Computed values

AlCu2Ni (R-3m, No. 166)
functional: MACE-MPA-0 (machine-learned potential)
elastic constant C44: 55.71 GPa
Poisson's ratio (Hill average): 0.307
longitudinal speed of sound in a polycrystal: 5.426 km/s
transverse speed of sound in a polycrystal: 2.864 km/s
elastic Debye temperature: 411.0 K

FeCrTe2 (P-3m1, No. 164)
functional: SevenNet-0 (machine-learned potential)
elastic constant C44: 19.45 GPa
Poisson's ratio (Hill average): 0.308
longitudinal speed of sound in a polycrystal: 2.593 km/s
transverse speed of sound in a polycrystal: 1.366 km/s
elastic Debye temperature: 166.8 K

ZnMgGe2O6 (R3, No. 146)
functional: MACE-MPA-0 (machine-learned potential)
elastic constant C44: 48.72 GPa
Poisson's ratio (Hill average): 0.302
longitudinal speed of sound in a polycrystal: 6.896 km/s
transverse speed of sound in a polycrystal: 3.675 km/s
elastic Debye temperature: 563.5 K

Ag3Ca3AsP2 (P-62m, No. 189)
functional: DFT-PBEsol
elastic constant C44: 50.16 GPa
highest zone-centre vibration of the computed cell: 270.6 cm⁻¹
energy of mixing from CaAgP and CaAgAs in the P-62m structure: -0.772 meV/atom
Poisson's ratio (Hill average): 0.247
longitudinal speed of sound in a polycrystal: 5.008 km/s
transverse speed of sound in a polycrystal: 2.903 km/s

Ru3MoSi4 (P-6m2, No. 187)
functional: PET-OMat-S (machine-learned potential)
elastic constant C44: 125.5 GPa
highest zone-centre vibration of the computed cell: 390.2 cm⁻¹
energy of mixing from RuSi and MoSi in the P-6m2 structure: -10.29 meV/atom
Poisson's ratio (Hill average): 0.293
longitudinal speed of sound in a polycrystal: 6.593 km/s
transverse speed of sound in a polycrystal: 3.567 km/s

ordered AlP0.5Sb0.5 (P3m1, No. 156)
functional: PET-MAD-S 1.6 (machine-learned potential)
elastic constant C44: 28.45 GPa

Cu2ScN2I (P-6m2, No. 187)
functional: PET-MAD-S 1.6 (machine-learned potential)
elastic constant C44: 26.65 GPa
Poisson's ratio (Hill average): 0.358
longitudinal speed of sound in a polycrystal: 5.041 km/s
transverse speed of sound in a polycrystal: 2.370 km/s
elastic Debye temperature: 326.3 K

CsAuO (I4/mmm)
functional: SevenNet-l3i5 (machine-learned potential)
elastic constant C44: 5.27 GPa
Poisson's ratio (Hill average): 0.342
longitudinal speed of sound in a polycrystal: 2.245 km/s
transverse speed of sound in a polycrystal: 1.101 km/s
elastic Debye temperature: 120.6 K

RuTiCa2O6 (P4/mmm, No. 123)
functional: SevenNet-l3i5 (machine-learned potential)
elastic constant C44: 62.06 GPa
highest zone-centre vibration of the computed cell: 815.2 cm⁻¹
Poisson's ratio (Hill average): 0.318
longitudinal speed of sound in a polycrystal: 7.791 km/s
transverse speed of sound in a polycrystal: 4.025 km/s
elastic Debye temperature: 587.8 K

TaTiSi2 (R-3m, No. 166)
functional: PET-OMat-S (machine-learned potential)
elastic constant C44: 89.37 GPa
Poisson's ratio (Hill average): 0.372
longitudinal speed of sound in a polycrystal: 4.971 km/s
transverse speed of sound in a polycrystal: 2.241 km/s
elastic Debye temperature: 293.9 K

MoTaN2 (P-3m1, No. 164)
functional: PET-MAD-S 1.6 (machine-learned potential)
elastic constant C44: 249.4 GPa

GaInSeTe (P3m1, No. 156)
functional: PET-OMat-S+D3(BJ) (machine-learned potential)
elastic constant C44: 9.27 GPa

CoVSi (F-43m, No. 216)
functional: DFT (LDA)
elastic constant C44: 121.9 GPa

RhCoAl2 (P4/mmm)
functional: PET-OMat-S (machine-learned potential)
elastic constant C44: 118.2 GPa
Poisson's ratio (Hill average): 0.271

zircon-type hafnium silicate
functional: DFT-PBE
elastic constant C44: 107.7 GPa
Poisson's ratio (Hill average): 0.290
longitudinal speed of sound in a polycrystal: 7.261 km/s
transverse speed of sound in a polycrystal: 3.947 km/s
elastic Debye temperature: 590.1 K

GaAl4P5 (I-4)
functional: SevenNet-l3i5+D3(BJ) (machine-learned potential)
elastic constant C44: 57.84 GPa
highest zone-centre vibration of the computed cell: 412.5 cm⁻¹
Poisson's ratio (Hill average): 0.304
Vickers hardness (empirical estimate): 6.275 GPa
longitudinal speed of sound in a polycrystal: 7.350 km/s
transverse speed of sound in a polycrystal: 3.898 km/s

ordered InP0.5Sb0.5 (P3m1, No. 156)
functional: PET-OMAD-S (machine-learned potential)
elastic constant C44: 18.05 GPa

BiSbSe2Te (R3m, No. 160)
functional: MACE-MPA-0+D3(BJ) (machine-learned potential)
elastic constant C44: 19.31 GPa

MoWC (P3m1, No. 156)
functional: PET-MAD-S 1.6 (machine-learned potential)
elastic constant C44: 114.3 GPa
Poisson's ratio (Hill average): 0.310
longitudinal speed of sound in a polycrystal: 5.934 km/s
transverse speed of sound in a polycrystal: 3.113 km/s
elastic Debye temperature: 446.9 K

SnSb2Se2Te2 (R3m, No. 160)
functional: PET-OMat-S+D3(BJ) (machine-learned potential)
elastic constant C44: 26.43 GPa

ordered Ta0.5Nb0.5N (P-6m2, No. 187)
functional: PET-OMat-S (machine-learned potential)
elastic constant C44: 194.0 GPa

ordered InP0.2As0.8 (R3m, No. 160)
functional: PET-MAD-S 1.6 (machine-learned potential)
elastic constant C44: 21.40 GPa
Poisson's ratio (Hill average): 0.311
Vickers hardness (empirical estimate): 3.734 GPa
longitudinal speed of sound in a polycrystal: 4.092 km/s
transverse speed of sound in a polycrystal: 2.141 km/s
elastic Debye temperature: 235.2 K

NiFe2Ru (P4/mmm, No. 123)
functional: PET-OMat-S (machine-learned potential)
elastic constant C44: 90.10 GPa

Ba2SnTiO6 (P4/mmm)
functional: DFT-PBEsol
elastic constant C44: 109.4 GPa

MgZn4SSe4 (R3m)
functional: PET-OMat-S+D3(BJ) (machine-learned potential)
elastic constant C44: 19.58 GPa
Poisson's ratio (Hill average): 0.324
longitudinal speed of sound in a polycrystal: 4.498 km/s
transverse speed of sound in a polycrystal: 2.297 km/s
elastic Debye temperature: 271.0 K

Nb2Ta2Li2AgKO12 (R3, No. 146)
functional: MACE-MPA-0 (machine-learned potential)
elastic constant C44: 19.20 GPa
highest zone-centre vibration of the computed cell: 879.8 cm⁻¹
Poisson's ratio (Hill average): 0.302
longitudinal speed of sound in a polycrystal: 4.412 km/s
transverse speed of sound in a polycrystal: 2.349 km/s
elastic Debye temperature: 336.7 K

AlGaInScO6 (R3, No. 146)
functional: DFT-PBEsol
elastic constant C44: 86.44 GPa
highest zone-centre vibration of the computed cell: 666.5 cm⁻¹
energy of mixing from ScIn2AlO6 and ScGa2AlO6 in the R3 structure: 23.41 meV/atom
Poisson's ratio (Hill average): 0.302
longitudinal speed of sound in a polycrystal: 7.610 km/s
transverse speed of sound in a polycrystal: 4.054 km/s

Mo4S3Se2Te3 (P3m1, No. 156)
functional: PBE+D3(BJ)
remark: doubtful
elastic constant C44: 24.41 GPa
Poisson's ratio (Hill average): 0.237

GaF3 (R-3c)
functional: PET-MAD-S 1.6 (machine-learned potential)
elastic constant C44: 69.74 GPa
Poisson's ratio (Hill average): 0.082
longitudinal speed of sound in a polycrystal: 4.794 km/s
transverse speed of sound in a polycrystal: 3.234 km/s
elastic Debye temperature: 466.3 K

RuLaSr2O6 (R-3, No. 148)
functional: MACE-MPA-0 (machine-learned potential)
elastic constant C44: 30.23 GPa
highest zone-centre vibration of the computed cell: 690.7 cm⁻¹
Poisson's ratio (Hill average): 0.361
longitudinal speed of sound in a polycrystal: 5.373 km/s
transverse speed of sound in a polycrystal: 2.505 km/s
elastic Debye temperature: 339.6 K

FeMnV2 (P4/mmm, No. 123)
functional: MACE-MPA-0 (machine-learned potential)
elastic constant C44: 91.50 GPa
Poisson's ratio (Hill average): 0.304

ordered In0.5Al1.5O3 (R3, No. 146)
functional: SevenNet-l3i5 (machine-learned potential)
elastic constant C44: 94.51 GPa
highest zone-centre vibration of the computed cell: 693.5 cm⁻¹
Poisson's ratio (Hill average): 0.277
longitudinal speed of sound in a polycrystal: 8.292 km/s
transverse speed of sound in a polycrystal: 4.605 km/s
elastic Debye temperature: 715.1 K